L12 CrPd3, uniaxially strained by -1.5% along [001], zero transverse strain / r2SCAN+rVV10 / magnetic moment 0.00 μ_B/atom
gadolinium oxide Gd2O3 in #167 / r2SCANh / magnetic moment 2.80 μ_B/atom
intermetallic MnRuZn4 in #123 / PBEsol+SOC / magnetic moment 0.45 μ_B/atom
silver manganese indium telluride AgMn2InTe4 in #121 / DD-RSH-CAM / magnetic moment 0.00 μ_B/atom
intermetallic NbAgCo2Ni2 in #44 / DFT-PBEsol / magnetic moment 0.21 μ_B/atom
intermetallic FePtNi2 in #22 / DFT-PBEsol / magnetic moment 1.10 μ_B/atom
lanthanum rhodium bismuth oxide LaRhBiO6 in #149 / DFT-PBEsol / magnetic moment 0.11 μ_B/atom
Ti2Ag4Ni2B in I4/mmm / r2SCAN+rVV10 / magnetic moment 0.47 μ_B/atom
chromium arsenide CrAs2 in #58 / DFT-r2SCAN (remark: not the ground state; doubtful: it relaxed to a cell whose proportions differ from the given one's by over 8%) / magnetic moment 0.91 μ_B/atom
intermetallic TiRuNiZn in #47, constrained to the ScRuNiZn lattice / DFT (LDA) / magnetic moment 0.00 μ_B/atom
intermetallic PdMn7 in #225 / DFT-PBEsol (remark: doubtful: the cells may be in different spin or electronic states, so their differences needn't come from the stated change) / magnetic moment 0.13 μ_B/atom
lanthanum manganese nitride La3MnN in #123 / DFT-PBEsol (remark: doubtful) / magnetic moment 0.51 μ_B/atom